{"compound": "near-interfacial V_O in an amorphous Al2O3/InGa3Zn2O8 bilayer, both layers amorphous", "system": "0.3 Å into the amorphous InGa3Zn2O8 from interface 1", "method": "r²SCAN", "remark": "one site in one model; one charge is only metastable; the glass itself may hold the carrier; includes a wider rearrangement of the stack; a lower structure may be missing; the same calculation in HSE06 missed its lab check", "+2/+1 CTL referenced to the VBM of amorphous InGa3Zn2O8 [eV]": 2.19, "+2/0 CTL referenced to the VBM of amorphous InGa3Zn2O8 [eV]": 1.72}
{"compound": "V_O with added H near the a-HfO2/a-InGa3Zn2O8 interface", "system": "0.7 Å into the amorphous InGa3Zn2O8 from interface 2", "method": "TASK", "remark": "one site in one model; the glass itself may hold the carrier; the passivant doesn't stay bonded at the defect; a nearby site is lower; a lower state of another sort isn't counted; includes a wider rearrangement of the stack; its depth differs with its charge; the same calculation in HSE06 missed its lab check", "+3/+1 CTL referenced to the VBM of amorphous InGa3Zn2O8 [eV]": 2.22}